{"compound": "CdSb-type ZnSb(010)", "system": "film thickness 11.5 Å", "method": "PBEsol", "average distance from each atom to its closest neighbor [angstrom]": 2.599, "z_max − z_min of the slab's atomic positions [angstrom]": 9.652, "separation of the closest pair of atoms [angstrom]": 2.545}
{"compound": "LiSbTe₂", "space_group": "P-3m1", "system": "neutral antisite Sb on the Te sublattice (SbTe), 36-atom supercell, elemental reference states", "method": "r²SCAN", "remark": "doubtful: it includes the strain energy of another functional's geometry", "formation enthalpy [eV]": 0.9}
{"compound": "wurtzite AlSb(10-10)", "space_group": "P6₃mc", "system": "film thickness 11.3 Å", "method": "PBE0@PBE", "calculated bandgap energy [eV]": 2.2, "experiment": "bulk AlSb (cubic, F-43m): band gap = 1.62 eV (298 K)"}
{"compound": "SiGe(010)", "space_group": "Cm", "system": "H-capped slab of thickness 5.9 Å", "method": "PBE0@PBE", "calculated smallest valence-to-conduction band gap at the same k-point [eV]": 2.791}
{"compound": "niningerite (MgS)", "system": "(001) slab, film thickness 12.9 Å", "method": "PBEsol", "electron affinity [eV]": 2.8}
{"compound": "AgCuAl₂", "space_group": "R3m", "method": "r²SCAN", "remark": "doubtful", "Fermi-surface average of v_F [10⁵ m/s]": 8.529}
{"compound": "In₂GaAsSb₂(11-20)", "space_group": "P3m1", "system": "film thickness 8.8 Å", "method": "PBEsol", "electron affinity [eV]": 4.0}
{"compound": "hexagonal diamond Si(10-10)", "space_group": "P6₃/mmc", "system": "H-capped slab of thickness 9.9 Å", "method": "PW91", "electron affinity [eV]": 3.8}
{"compound": "ZrTiNbN₃(010)", "space_group": "Imm2", "system": "film thickness 4.4 Å", "method": "PBEsol", "D(E) averaged from about 0.2 eV below to about 0.2 eV above E_F [states/eV per atom]": 0.510}
{"compound": "orthorhombic PtSi", "system": "Si-site Al (AlSi), 25% Al substitution", "method": "WC", "D(E) averaged from about 0.4 eV below to about 0.4 eV above E_F [states/eV per atom]": 0.211}
{"compound": "TaNb₂C₃(001)", "space_group": "Immm", "system": "film thickness 19.0 Å", "method": "vdW-DF-cx", "remark": "doubtful: it includes the strain energy of another functional's geometry", "γ_surf [J/m^2]": 3.5}
{"compound": "HfSnS₂Se₂", "space_group": "P2/m", "method": "r2SCAN+D3(BJ)", "D(E) averaged from about 0.2 eV below to about 0.2 eV above E_F [states/eV per atom]": 0.088}